According to LDA, wurtzite AlN with Mg on 4.17% of the cation sites and Zr on 4.17% of the cation sites (stress-free, one quasi-random Al44Mg2Zr2N48 cell) (remark: the same calculation in r2SCAN+rVV10 missed its lab check) has an electromechanical coupling kt² of 10.5 %.

At the HSE06 level, Sb_Zn in wurtzite ZnO (charge +2, spin 1/2, about C3v symmetry, nucleus: Sb with 4 O at 1.99 Å, part of the defect and with the most spin) (remark: this charge is never the stable one) shows a quadrupole coupling eQVzz/h of ¹²¹Sb of -30.8 MHz, a field-gradient asymmetry η of 0.00, a net spin on the atom (in its Voronoi cell) of 0.230 electrons, a net s spin on the atom (in its PAW sphere) of 0.233 electrons, a net p spin on the atom (in its PAW sphere) of -0.038 electrons and a net d spin on the atom (in its PAW sphere) of -0.002 electrons.